Computed values

RPBE run on diffusion of the interstitial N along the coincidence interface of RuAl(110) with Ti-terminated TiN(111), matched at 13:21 surface cells, rotated by 11.3°, TiN strained by 1.7% and -1.2% (remark: the same calculation in r2SCAN missed its lab check; an idealized interface) finished: defect segregation energy with respect to bulk RuAl (negative = bound) = -2.19 eV